Simulation summary

We ran r²SCAN on interstitial Co in cubic ordered Ga$_{0.75}$Al$_{0.25}$P in P$\bar{4}$3m, #215 (ordered alloy) and found that its QTAIM charge of the Co atom with the defect in the +1 charge state is 0.40 e, its QTAIM charge of the Co atom with the defect in the 0 charge state is 0.17 e and its QTAIM charge of the Co atom with the defect in the -1 charge state is -0.08 e.

We ran HSE06 on Co on Mo's site beside O on S's site in free-standing monolayer 2H-MoS2 (remark: such sites, shapes and spins missed their lab check) and found that its Bader net charge on cobalt in charge state 0 is 0.96 e, its O–Mo bond length to the nearest neighbor (q = 0) is 1.98 Å, its Bader net charge on oxygen in charge state 0 is -1.07 e, its N_↑ − N_↓ (q = -1) is 4 μB, its Co–O bond length to the nearest neighbor (q = -1) is 2.15 Å and its Bader net charge on cobalt in charge state -1 is 1.00 e.

When the added Co atom (originally bonded to 4 Cl) carrying 2 OCH3 (the surface has 2 Cl fewer) on CoCl$_2$(10$\bar{1}$4) with an extra CoCl$_2$ formula unit (1.49 nm^2 surface supercell) is calculated with r2SCAN+rVV10, the Co Bader charge is 1.20 e, the total Bader charge on the ligands is -1.19 e, the Co atom outward displacement is 0.52 Å, the smallest bond length linking the cobalt atom to the surface is 2.15 Å and the number of surface bonds retained by the Co atom is 1.